V3Mo3Si2 (10-10) (space group R32), 9.7 Å thick film | PET-MAD-S 1.6 (machine-learned potential) | surface energy per unit area: 2.9 J/m^2
Mn2FeAl3 (110) (space group P4/mmm), 6.0 Å thick film | HSE06 (remark: doubtful: it includes the strain energy of another functional's geometry) | surface energy per unit area: 1.1 J/m^2
AgAuSn (space group F-43m), (110) surface, 11.3 Å film | r2SCAN | surface energy per unit area: 0.7 J/m^2
Fe2Al3 (001) (space group I4/mmm), 14.2 Å thick film | r2SCAN | surface energy per unit area: 1.3 J/m^2
IrZnGa (space group P-62m), (10-10) surface, 14.4 Å film | r2SCAN | surface energy per unit area: 1.5 J/m^2
TaNb2VC2 (11-20) (space group P3m1), 9.2 Å thick film | PBEsol | surface energy per unit area: 3.4 J/m^2
GdRu2B2 (space group Fddd), (001) surface, 4.9 Å film | PBEsol | surface energy per unit area: 2.3 J/m^2
PtAu4Cu5 (101) (space group P4/mmm), 11.0 Å thick film | PET-MAD-S 1.6 (machine-learned potential) | surface energy per unit area: 1.4 J/m^2
HgZn4SeTe4 (space group R3m), (11-20) surface, 8.6 Å film | WC (remark: doubtful: it includes the strain energy of another functional's geometry) | surface energy per unit area: 0.3 J/m^2
BaRu2Ge2 (space group Fddd), (100) surface, 6.3 Å film | MACE-MPA-0 (machine-learned potential) | surface energy per unit area: 1.2 J/m^2
PbCd2ZnSe4 (space group Cm), (010) surface, 10.6 Å film | LDA (remark: doubtful: it includes the strain energy of another functional's geometry) | surface energy per unit area: 0.3 J/m^2
ScZr2Zn5 (100) (space group I4/mmm), 8.9 Å thick film | PBEsol | surface energy per unit area: 1.6 J/m^2